Calculated properties

formula & symmetry & system & method & result \\
\hline
ZrRhCuSi2 & I-4m2 & - & GGA-PBEsol & lowest Γ-point phonon frequency excluding acoustic modes (imaginary reported as negative) 116.6 cm^-1; basal-plane resistivity due to electron-phonon scattering at 300 K 32.58 uOhm cm; phonon-limited resistivity along the c axis at 300 K 26.35 uOhm cm; EPC constant λ 0.319; conduction-electron mean free path at 300 K 6.384 nm \\
ordered Mg$_{0.5}$Hg$_{0.5}$Te & I$\bar{4}$2d & 1 GPa & r²SCAN & lowest Γ-point phonon frequency excluding acoustic modes (imaginary reported as negative) 23.23 cm^-1; ε$_{∞}$ (isotropic average) 7.612; directionally averaged long-wavelength refractive index 2.759 \\
ordered PtSi$_{0.25}$Ge$_{0.75}$ & Pmm2 & - & GGA-PBEsol & lowest Γ-point phonon frequency excluding acoustic modes (imaginary reported as negative) -44.15 cm^-1 \\
EuLaPt2Zn2 & P-3m1 & - & MACE-MPA-0 (machine-learned potential) & lowest Γ-point phonon frequency excluding acoustic modes (imaginary reported as negative) 56.64 cm^-1 \\
GaIn$_{3}$N$_{3}$Sb & R3m & - & MACE-MPA-0 (machine-learned potential) & lowest Γ-point phonon frequency excluding acoustic modes (imaginary reported as negative) 39.59 cm^-1 \\
lead(II) telluride (PbTe) & P6$_{3}$/mmc & ε$_{biax}$ = -1.2% in the (11$\bar{2}$0) plane & GFN1-xTB (tight binding) & lowest Γ-point phonon frequency excluding acoustic modes (imaginary reported as negative) 58.48 cm^-1 \\
CdI2-type silicon disulfide & - & +3% biaxial strain parallel to (0001), zero out-of-plane strain & rVV10 & lowest Γ-point phonon frequency excluding acoustic modes (imaginary reported as negative) 215.4 cm^-1 \\
SnAg$_{2}$MgSe$_{4}$ & I$\bar{4}$2m & +1% biaxial strain parallel to (100), zero out-of-plane strain & SevenNet-l3i5+D3(BJ) (machine-learned potential) & lowest Γ-point phonon frequency excluding acoustic modes (imaginary reported as negative) 29.57 cm^-1 \\
K2LiSb & R3m & - & optB88-vdW & lowest Γ-point phonon frequency excluding acoustic modes (imaginary reported as negative) 93.08 cm^-1 \\
LaNa$_{2}$CsI$_{6}$ & R3 & - & r²SCAN & lowest Γ-point phonon frequency excluding acoustic modes (imaginary reported as negative) 25.65 cm^-1; ε$_{∞}$ (isotropic average) 3.229; directionally averaged long-wavelength refractive index 1.797; birefringence n$_{∥}$ − n$_{⊥}$ relative to the optic axis -0.003 \\
In$_{2}$ZnAl$_{3}$ & P4/mmm & - & GGA-PBEsol & lowest Γ-point phonon frequency excluding acoustic modes (imaginary reported as negative) 28.22 cm^-1 \\
Hg$_{7}$Se$_{6}$Te & R3m & 0.5 GPa & Stillinger-Weber (force field) & lowest Γ-point phonon frequency excluding acoustic modes (imaginary reported as negative) 18.16 cm^-1 \\
ReVS₃Te & P3m1, no. 156 & - & r²SCAN+D3(BJ) & lowest Γ-point phonon frequency excluding acoustic modes (imaginary reported as negative) 24.90 cm^-1 \\
ordered Cs$_{0.5}$Rb$_{2.5}$AuBr$_{2}$ & C2/m & ε$_{biax}$ = -1.5% in the (001) plane & r²SCAN & lowest Γ-point phonon frequency excluding acoustic modes (imaginary reported as negative) 33.15 cm^-1; ε$_{∞}$ (isotropic average) 2.803; directionally averaged long-wavelength refractive index 1.674 \\
Ni$_{4}$PdMo & F$\bar{4}$3m & - & r²SCAN & lowest Γ-point phonon frequency excluding acoustic modes (imaginary reported as negative) 103.2 cm^-1 \\
InGaAl4P2As4 & Cm & - & r²SCAN & lowest Γ-point phonon frequency excluding acoustic modes (imaginary reported as negative) 70.32 cm^-1; ε$_{∞}$ (isotropic average) 8.760; directionally averaged long-wavelength refractive index 2.960 \\
CsNaOsO4 & I-4 & -1.5% biaxial strain in the (100) plane & r²SCAN & lowest Γ-point phonon frequency excluding acoustic modes (imaginary reported as negative) 72.50 cm^-1; ε$_{∞}$ (isotropic average) 2.483; directionally averaged long-wavelength refractive index 1.576 \\
BiGaSe & P2$_{1}$/m & - & HSE06+D3(BJ) & lowest Γ-point phonon frequency excluding acoustic modes (imaginary reported as negative) 41.98 cm^-1 \\
Al$_{3}$W$_{3}$Nb$_{2}$TaTi$_{3}$ & Imm2 & ε$_{biax}$ = +2% in the (001) plane & N12 & lowest Γ-point phonon frequency excluding acoustic modes (imaginary reported as negative) 85.74 cm^-1 \\
ordered TiPdGe$_{0.5}$Si$_{0.5}$ & R3m & - & HSE & lowest Γ-point phonon frequency excluding acoustic modes (imaginary reported as negative) 66.71 cm^-1 \\
Pd$_{3}$W$_{2}$Nb & P4/mmm & - & PET-OMat-S (machine-learned potential) & lowest Γ-point phonon frequency excluding acoustic modes (imaginary reported as negative) 69.55 cm^-1 \\
MnP-type WP & Pnma & +4.5% biaxial strain in the (001) plane, other dimensions held & GGA-PBEsol & lowest Γ-point phonon frequency excluding acoustic modes (imaginary reported as negative) 108.3 cm^-1 \\
ordered YOBr$_{0.5}$I$_{0.5}$ & P4mm & +4.5% [110]/[001] shear strain & HSE06+D3 & lowest Γ-point phonon frequency excluding acoustic modes (imaginary reported as negative) 54.46 cm^-1 \\
RuMo$_{3}$ & Immm & - & HSE & lowest Γ-point phonon frequency excluding acoustic modes (imaginary reported as negative) 100.0 cm^-1 \\